According to DFT (PBEsol), AlH3 [R-3c] (-0.75% biaxial strain in the (0001) plane) has an elastic constant C33 of 127.2 GPa, an elastic constant C44 of 58.27 GPa, a strain energy per atom of 0.206 meV atom⁻¹, a νH of 0.068, a vL (polycrystal) of 8.174 km s⁻¹ and a vt (polycrystal) of 5.564 km s⁻¹.

According to DFT (PBEsol), InNaSe₂ [R-3m, No. 166] ((0001) in-plane biaxial strain of -2.4%) has an elastic constant C33 of 71.29 GPa, an elastic constant C44 of 23.96 GPa, a strain energy per atom of 10.05 meV atom⁻¹, an avg. in-plane stress (+ = tension) of -2.706 GPa, a νH of 0.263 and a vL (polycrystal) of 4.027 km s⁻¹.

According to DFT (PBEsol), CuK₂Br₄ [P4/mmm, No. 123] has an elastic constant C33 of 21.73 GPa, an elastic constant C44 of 6.43 GPa, a vL (polycrystal) of 2.450 km s⁻¹, a vt (polycrystal) of 1.418 km s⁻¹ and a Debye temperature from elastic wave velocities of 146.5 K.

At the DFT (PBEsol) level, 2H-GaAgO₂ shows an elastic constant C33 of 437.9 GPa, an elastic constant C44 of 16.41 GPa and a νH of 0.357.